Simulation summary

BrF6K2P (C2/m, monoclinic); r²SCAN shifted to the HSE06 gap; onset of direct absorption at 1 per μm 5.97 eV; calculated onset above band gap 0.02 eV; onset of direct absorption at 10 per μm 6.45 eV; direct absorption at 589 nm 0.00 per μm; efficiency of an ideal solar cell 0.5 μm thick by direct absorption 0.0 %
OSrTeZn (P2_12_12_1, orthorhombic); r²SCAN shifted to the HSE06 gap; onset of direct absorption at 1 per μm 3.12 eV; calculated onset above band gap 0.13 eV; onset of direct absorption at 10 per μm 3.78 eV; direct absorption at 589 nm 0.00 per μm; efficiency of an ideal solar cell 0.5 μm thick by direct absorption 3.6 %
EuH2I2O2Sr (Cm, monoclinic); r²SCAN shifted to the HSE06 gap; onset of direct absorption at 1 per μm 3.29 eV; calculated onset above band gap 0.61 eV; onset of direct absorption at 10 per μm 7.02 eV; direct absorption at 589 nm 0.00 per μm; efficiency of an ideal solar cell 0.5 μm thick by direct absorption 2.4 %
BaF7Nb (P2_1/m, monoclinic); r²SCAN shifted to the HSE06 gap; onset of direct absorption at 1 per μm 7.08 eV; calculated onset above band gap 0.12 eV; onset of direct absorption at 10 per μm 7.60 eV; direct absorption at 589 nm 0.00 per μm; efficiency of an ideal solar cell 0.5 μm thick by direct absorption 0.0 %